Calculated properties

We ran TM on an YPo(001) slab [Fm-3m] (9.4 Å film) (remark: doubtful) and found that its E_vac − EF is 2.93 eV.

When a LaRhGa(10-10) slab [P-62m] (18.4 Å film) is calculated with MS-PBEl, the E_vac − EF is 2.41 eV.